Computed values

| crystal | space group | case | method | remark | result |
|---|---|---|---|---|---|
| RuSi | Pm3̄m | iron impurity atoms dissolved, rich limits set by the pure elements or spontaneous vacancies, ignoring other compounds | RPBE on r2SCAN geometries | the same calculation in r2SCAN missed its lab check; this route is in doubt | Q (V_Ru mechanism, equilibrium, Ru-rich, from the most stable site) 4.59 eV; equilibrium Ea for Ru-vacancy-assisted diffusion from the ground-state site, Si-rich 4.12 eV |
| N on O's site with added H near the interface of amorphous SiO2 on amorphous InGaZnO4 | - | 1.1 Å into the amorphous InGaZnO4 from interface 2 | HISS | one site in one model; a metastable level in HSE06; the passivant doesn't stay bonded at the defect; includes a wider rearrangement of the stack; an unsure charge correction; its depth differs with its charge; the same calculation in HSE06 missed its lab check | (+6/+5) charge transition level above the VBM of amorphous InGaZnO₄ 1.82 eV |
| clean W(110) | - | surface W atom (bonded to 10 W, and to N of the adsorbate; level with the adsorbate-free surface's top heavy atom; one of 3 alike) beside the adsorbed product of the step NMe2* → NMe* + CH3* (earlier: NMe2 is adsorbed alone), coverage 0.88 per nm² | r2SCAN ΔSCF on r2SCAN+rVV10 geometries | its lab check passed, but had no case like this; the product may have lower forms | BE(W 4f7/2) relative to the Fermi edge with single-line experimental calibration 31.35 eV; W 4f7/2 core-level shift with respect to the substrate line -0.04 eV; W 4f7/2 core-level shift excluding final-state screening, relative to the same line of the substrate 0.12 eV; final-state contribution to the W 4f7/2 core-level shift relative to the substrate peak -0.16 eV |
| Ni(CH₂CHCH₂)₂* scission to Ni(CH₂CHCH₂)(CH₂CCH₂)* + H* over Ni-terminated δ-phase Ni₂Si (100) (lattice axes b < a < c) carrying 2.9 preadsorbed CH₂CHCH₂ per nm² | - | 1.05 nm² cell | rev-vdW-DF2 | this method missed its lab check on clean surfaces' barriers; the layer rearranges into a higher form than its reference, and a lower one may exist; it binds differently on the clean surface | transition-state destabilisation relative to the clean surface, both energies referenced to the gas (positive = less stable) 2.46 eV |
| amorphous 2:1:1 indium-gallium-zinc oxide | - | O atom (bonded to 1 In, 1 Ga and 2 Zn; 3.04 Å from the defect) at an O vacancy holding one H (charge -1; as H on metal; the missing O was bonded to 1 Ga and 2 Zn; nearest metals Zn at 1.6 Å, Ga at 1.6 Å, Zn at 2.6 Å, Zn at 2.7 Å and Zn at 3.4 Å) | LAK on r2SCAN geometries | such values missed their lab check; a learned potential made the glass; it may ionize in a larger cell; metals trap two of the electrons, and in HSE06 such forms are almost never as stable as charge +1 | ¹⁷O QCC (C_Q) 2.00 MHz |
| amorphous In-Ga-Zn oxide (In:Ga:Zn = 1:2:1) | - | O atom (bonded to 1 In and 2 Ga; 2.55 Å from the defect) at an O vacancy with one H 3.3 Å away (charge -1; as H on metal; the missing O was bonded to 2 Ga and 1 Zn; the metals nearest to the vacant site are In at 1.5 Å, Ga at 1.8 Å, Zn at 2.1 Å, In at 3.2 Å and Ga at 3.3 Å) | r²SCAN | such values missed their lab check; a learned potential made the glass; metals trap two of the electrons, and in HSE06 such forms are almost never as stable as charge +1 | ¹⁷O QCC (C_Q) 5.41 MHz; η (EFG) 0.35 |
| ZnF₂(110) slab | - | reaction Zn(OiPr)2* → Zn vacancy + Zn(OiPr)2(g) at a top Zn atom (originally bonded to 5 F), 1.65 nm² cell | HSE06-D3(BJ)//r2SCAN+rVV10 | not checked against measurements; a state may be metastable | desorption energy of the volatile etch product 3.87 eV |
| reaction Al(N(CH3)2)(iPr-amd)* → Al(iPr-amd)* + N(CH3)2* on Al/Cu-terminated η2-CuAl(001) (axes b < c < a) | - | iPr-amd: N,N'-diisopropylacetamidinate | rev-vdW-DF2 | - | TS Al···N distance (bond cleavage) 3.26 angstrom; magnitude of the imaginary vibrational wavenumber at the saddle point, slab kept rigid 81 cm^-1; q_ads(TS), net Bader charge -0.04 e; ZPE correction to the forward barrier -0.07 eV |
| OZn | - | diffusion of interstitial Fe, path: the lowest for long-range travel within one plane, charge +2 | r²SCAN | not checked against measurements | migration energy ΔEm 0.30 eV |
| NW₂ | I4₁/amd | vanadium at an interstitial site | PBEsol on r2SCAN geometries | not checked against measurements; the host's order may not be its lowest | dissolution energy of V, referenced to bulk V 5.85 eV |
| zinc-blende GaAs | F-43m | interstitial W, charge +2, spin 1, about C3v symmetry, nucleus: Ga with 4 As at 2.44 to 2.50 Å, 4.69 Å from the atom with the most spin, mean of 3 alike | HSE | - | net spin within the atom's Voronoi cell -0.001 electrons; Ns↑ − Ns↓ in the atom's PAW sphere -0.001 electrons; net p-electron spin within the atom's projector augmented-wave sphere -0.004 electrons; d-projected spin magnetization within the atom's PAW sphere 0.002 electrons |
| Hf(NH₂)Br₂* → Hf(HBr)(NH)Br* on Hf/N-terminated HfN(100) | - | - | r2SCAN+rVV10//rev-vdW-DF2 | the same calculation in rev-vdW-DF2 missed its lab check; the path's real top is probably higher; probably too high; only an estimate, as no saddle converged | ETS − EIS, with the adsorbed reactant as initial state 2.50 eV |
| (0001) face of beta-Si₃N₄ bearing 6.0 NH₂ and 6.0 NH species per square nanometre | - | N atom (in Cl5H5HfN3Si2; bonded to 2 H, Si and Hf; donating an H bond to Cl) of the adsorbed product of the step Hf-N-H* + Si2Cl6 → Hf-N-Si(SiCl3)Cl2* + HCl (earlier: HfCl4 binds at N-H and loses Cl as HCl, then NH3 replaces the grafted group's Cl with NH2, releasing HCl (three times); SiCl3 = trichlorosilyl), coverage 0.67 per nm² | HSE06 ΔSCF on r2SCAN+rVV10 geometries | its lab check passed, but had no case like this; the product may have lower forms | binding energy Eb of the nitrogen 1s level with respect to the vacuum level of the surface without adsorbates (calibrated to one measured line) 402.08 eV; N 1s core-level shift with respect to the substrate line 1.64 eV |
| Os | P6₃/mmc | vacancy-mediated Zn diffusion, on Os's site, paired with a vacancy of Os | RPBE on r2SCAN geometries | not checked against measurements | activation energy for migration within the (001) plane 2.86 eV; upper bound on the migration barrier for three-dimensional diffusion 2.93 eV; maximum saddle-point energy of the dopant-moving jumps, with the lowest dopant–vacancy pair as zero 0.89 eV; binding energy of the solute–vacancy pair (positive values mean binding) 0.41 eV |
| Al₂Pt | Fm3̄m | Ni_Pt defect | r²SCAN | not checked against measurements | Ni impurity formation energy, referenced to bulk Ni and bulk Pt 1.64 eV |
| rhombohedral Bi₂Te₃ | - | Nb_Bi defect | r2SCAN+rVV10 with HSE06 band edges | spin-orbit coupling matters here, and is left out; less sure for a partly filled d or f shell; a charge may not be stable; this method missed its lab check | transition level ε(2+/+) measured from the VBM 0.35 eV; transition level ε(2+/+) measured down from the CBM 0.50 eV; transition level ε(+/0) measured from the VBM 0.48 eV; transition level ε(+/0) measured down from the CBM 0.36 eV; transition level ε(0/-) measured from the VBM 0.79 eV; transition level ε(0/-) measured down from the CBM 0.06 eV |
| dehydrated amorphous SiO₂ with strained, exposed Si sites and 1.4 free OH/nm² | - | C atom (bonded to 3 H and N; one of 8 alike) of intact adsorbed Sn(NMe2)4, coverage 0.69 per nm² | HSE06 ΔSCF on r2SCAN+rVV10 geometries | its lab check passed, but had no case like this; one small patch, and a learned potential made the glass; the surface is metastable, as it has a lower form | binding energy Eb of the carbon 1s level with respect to the vacuum level of the surface without adsorbates (calibrated to one measured line) 291.74 eV |
| amorphous 2:1:2 indium-gallium-zinc oxide | - | O atom (bonded to 2 In and 1 Zn; 2.61 Å from the defect) at interstitial H (charge -1; as H on metal; nearest metals Zn at 1.6 Å, In at 2.1 Å, In at 2.6 Å, In at 3.0 Å and In at 3.4 Å) | LAK on r2SCAN geometries | such values missed their lab check; a learned potential made the glass; usually not the lowest form at this charge; the sign means little, as η is near 1 | ¹⁷O QCC (C_Q) 5.14 MHz |
| Ir | Fm-3m | step along [001] on the (110) surface, unreconstructed, one layer high, from the vicinal (430) surface with terraces 9.5 Å wide | r2SCAN+rVV10 on rescaled PBEsol geometries | rough, as it depends on the slab's thickness; such dipoles came out smaller than the few measured ones | dipole moment per step-edge period μ_step (positive for a work function decrease) 0.010 D |
| reaction NiCp2* → Ni(Cp)* + (Cp)* on Ni/Si-terminated NiSi(111) precovered with 7.8 Ni per nm² | - | 1.54 nm² cell | harmonic transition-state theory on rev-vdW-DF2 | this method missed its lab check on clean surfaces' barriers; may be too fast, as any rise to the separated fragments isn't counted | log10 of the fraction of gas-phase collisions with the surface that lead to reaction at 300 °C 0.0 |
| ferroelectric orthorhombic HfO₂ | - | Hᵢ-Ti_Hf complex, in its lowest form at each charge | DD-r2SCAN | not checked against measurements | relaxation volume (charge state +1, electron reservoir at the VBM) -3.4 Å^3; relaxation volume at charge +1, Fermi level at the bottom of the conduction band -1.6 Å^3; linear strain dependence of the formation energy under in-plane biaxial tension on (001), defect charge +1, Fermi level pinned at the valence band edge 92 meV/%; rate of change of formation energy with axial tensile strain, stress applied along [100] only, charge +1, electron chemical potential at the valence band maximum 2 meV/% |
| La/Mo co-substituted ZrO₂ (monoclinic, P21/c) with cation fractions of 12.5% and 6.25%, respectively | - | stress-free, one quasi-random Zr26La4Mo2O64 cell | HSE06 on r2SCAN+rVV10 geometries | not checked against measurements; the monoclinic phase is strongly distorted | calculated band-gap energy (counting any defect levels) 3.34 eV |
| elementary step CCCHO* + O* → CCCO* + OH* on Rh(100) | - | - | harmonic transition-state theory on RPBE//rev-vdW-DF2 | - | log10 k_fwd (s⁻¹ per site, unit coverages) at 200 °C 4.6; log10 k_fwd (s⁻¹ per site, unit coverages) at 300 °C 6.3; log10 k_fwd (s⁻¹ per site, unit coverages) at 400 °C 7.4; log10 of the reverse rate constant in s⁻¹ at 300 °C, per site at unit coverages 2.7 |
| La,P-codoped polar orthorhombic HfO₂ (Pca2₁) with 3.12% La and 3.12% P on the cation sites | - | stress-free, one quasi-random Hf30LaPO64 cell | r2SCAN+rVV10 | not checked against measurements | direction-averaged optical permittivity 4.66 |